DFT results

monoclinic HfO$_2$ in P2$_1$/c, oxygen-site vacancy ($\mathrm{V_{O}}$), O site in a shell of 4 Hf, mean radius 2.20 Å, charge states +1 and 0 with net moments of 1 μB and 0 μB respectively, the +1 state being metastable by HSE06 hybrid DFT (remark: the host also self-traps holes; such barriers missed their lab check, and real ones can be far lower) -> classical capture barrier from the configuration-coordinate curves (hole capture at charge 0) 1.96 eV, Marcus capture barrier (hole capture at charge 0) 1.78 eV
β-Si$_3$N$_4$, nitrogen-on-silicon antisite defect ($\mathrm{N_{Si}}$), total magnetic moment 1 μB for q = -2 and 0 μB for q = -3 by HSE06 hybrid DFT (remark: the carrier changes its orbital on the way; such barriers missed their lab check, and real ones can be far lower) -> classical capture barrier from the configuration-coordinate curves (electron capture at charge -2) 0.01 eV, Marcus capture barrier (electron capture at charge -2) 0.00 eV, Marcus capture barrier (hole capture at charge -3) 0.55 eV
alpha-GaN, silicon atom occupying a nitrogen lattice site ($\mathrm{Si_{N}}$), total spin moment of 1 μB in the +2 charge state and 2 μB in the +1 charge state, with a metastable structure in the +1 charge state by HISS (remark: it has rearranged away from the named sites; one charge is never the lowest (negative U); the same atoms are lower as another defect; from an extrapolated curve; such barriers missed their lab check, and real ones can be far lower) -> classical capture barrier from the configuration-coordinate curves (electron capture at charge +2) 0.01 eV
α-Al2O3 in R-3c, interstitial Rh, net spin 0 μB at charge -1 and 1 μB at charge -2 by HISS (remark: the same atoms are lower as another defect; from an extrapolated curve; such barriers missed their lab check, and real ones can be far lower) -> classical capture barrier from the configuration-coordinate curves (electron capture at charge -1) 0.11 eV, Marcus capture barrier (electron capture at charge -1) 0.11 eV
4H-SiC, boron atom occupying a carbon lattice site ($\mathrm{B_{C}}$), at a cubic (k) C lattice site, total spin moment 1 μB in the 0 charge state and 0 μB in the -1 charge state by DD-r2SCAN (remark: the carrier changes its orbital on the way; from an extrapolated curve; such barriers missed their lab check, and real ones can be far lower) -> classical capture barrier from the configuration-coordinate curves (hole capture at charge -1) 0.12 eV
c-Si, carbon–arsenic defect pair ($\mathrm{C_{Si}}$–$\mathrm{As_{Si}}$), total magnetic moment 0 μB for q = +1 and 1 μB for q = 0 by r2SCAN meta-GGA (remark: the pair isn't bound at some charges; such barriers missed their lab check, and real ones can be far lower) -> classical capture barrier from the configuration-coordinate curves (hole capture at charge 0) 0.04 eV
monoclinic ZrO2 in P21/c, Hg on Zr's site, net spin 0 μB at charge +2 and 1 μB at charge +1 by DD-r2SCAN (remark: the host also self-traps holes; such barriers missed their lab check, and real ones can be far lower) -> classical capture barrier from the configuration-coordinate curves (hole capture at charge +1) 0.00 eV, Marcus capture barrier (hole capture at charge +1) 0.01 eV
rutile (TiO$_2$), silver atom occupying a titanium lattice site ($\mathrm{Ag_{Ti}}$), total spin moment of 0 μB in the -1 charge state and 1 μB in the -2 charge state, with a metastable structure in the -2 charge state by HSE06 hybrid DFT (remark: the spin is unsure; a lower electronic state was found; depends on the cell's size; the host also self-traps holes; such barriers missed their lab check, and real ones can be far lower) -> classical capture barrier from the configuration-coordinate curves (hole capture at charge -2) 0.01 eV, Marcus capture barrier (hole capture at charge -2) 0.00 eV
InGaZnO4 in P2/m, Se on O's site, with its cations ordered, on the O site with 1 Ga + 3 In neighbours at a mean 2.15 Å, net spin 0 μB at charge +4 and 1 μB at charge +3 by HSE06 hybrid DFT (remark: it has rearranged away from the named sites; one charge is never the lowest (negative U); an unsure charge correction; from an extrapolated curve; such barriers missed their lab check, and real ones can be far lower) -> classical capture barrier from the configuration-coordinate curves (electron capture at charge +4) 0.01 eV, Marcus capture barrier (electron capture at charge +4) 0.03 eV, Marcus capture barrier (hole capture at charge +3) 0.00 eV
ZrHfO$_4$ in Pc, zirconium-site vacancy ($\mathrm{V_{Zr}}$), total magnetic moment 0 μB for q = 0 and 1 μB for q = -1 by HISS (remark: the same atoms are lower as another defect; a lower electronic state was found; one vibration describes it poorly; the host also self-traps holes; such barriers missed their lab check, and real ones can be far lower) -> classical capture barrier from the configuration-coordinate curves (hole capture at charge -1) 0.44 eV
wurtzite ZnO in P6$_3$mc, hydrogen–vacancy defect pair ($\mathrm{H_{i}}$–$\mathrm{V_{O}}$), total spin moment of 0 μB in the +3 charge state and 1 μB in the +2 charge state, with a metastable structure in the +2 charge state by r2SCAN meta-GGA (remark: one charge is never the lowest (negative U); the pair isn't bound at some charges; from an extrapolated curve; such barriers missed their lab check, and real ones can be far lower) -> classical capture barrier from the configuration-coordinate curves (electron capture at charge +3) 0.04 eV, Marcus capture barrier (electron capture at charge +3) 0.07 eV, Marcus capture barrier (hole capture at charge +2) 0.00 eV
α-quartz SiO2 in P3221, vacancy of O next to a vacancy of Si, net spin 1 μB at charge -1 and 0 μB at charge -2 by r2SCAN meta-GGA (remark: it has rearranged away from the named sites; such barriers missed their lab check, and real ones can be far lower) -> classical capture barrier from the configuration-coordinate curves (electron capture at charge -1) 0.90 eV, Marcus capture barrier (electron capture at charge -1) 1.14 eV, Marcus capture barrier (hole capture at charge -2) 0.70 eV
β-Ga$_2$O$_3$ in C2/m, nitrogen atom occupying an oxygen lattice site ($\mathrm{N_{O}}$), O site in a shell of 3 Ga, mean radius 1.87 Å, charge states +2 and +1 with net moments of 1 μB and 0 μB respectively, the +2 state being metastable by DD-r2SCAN (remark: such barriers missed their lab check, and real ones can be far lower) -> classical capture barrier from the configuration-coordinate curves (electron capture at charge +2) 1.81 eV
w-AlN, silicon atom occupying a nitrogen lattice site ($\mathrm{Si_{N}}$), total magnetic moment 1 μB for q = +4 and 2 μB for q = +3 by HISS (remark: it has rearranged away from the named sites; one charge is never the lowest (negative U); an unsure charge correction; one vibration describes it poorly; from an extrapolated curve; such barriers missed their lab check, and real ones can be far lower) -> classical capture barrier from the configuration-coordinate curves (hole capture at charge +3) 0.01 eV
zinc-blende GaAs in F-43m, Cr on Ga's site, net spin 3 μB at charge 0 and 4 μB at charge -1 by HSE06 hybrid DFT (remark: from an extrapolated curve; such barriers missed their lab check, and real ones can be far lower) -> classical capture barrier from the configuration-coordinate curves (electron capture at charge 0) 0.68 eV, classical capture barrier from the configuration-coordinate curves (hole capture at charge -1) 0.39 eV
diamond-cubic Ge in Fd$\bar{3}$m, hydrogen at an interstitial site ($\mathrm{H_{i}}$), total magnetic moment 0 μB for q = +1 and 1 μB for q = 0 by HSE06 hybrid DFT (remark: one charge is never the lowest (negative U); from an extrapolated curve; such barriers missed their lab check, and real ones can be far lower) -> classical capture barrier from the configuration-coordinate curves (electron capture at charge +1) 0.10 eV, Marcus capture barrier (electron capture at charge +1) 0.06 eV
zinc-blende SiGe, fluorine at an interstitial site ($\mathrm{F_{i}}$), atomically ordered alloy, net magnetization 0 μB/cell (q = +1), 1 μB/cell (q = 0) by DD-r2SCAN (remark: the same atoms are lower as another defect; one charge is never the lowest (negative U); from an extrapolated curve; such barriers missed their lab check, and real ones can be far lower) -> classical capture barrier from the configuration-coordinate curves (electron capture at charge +1) 0.06 eV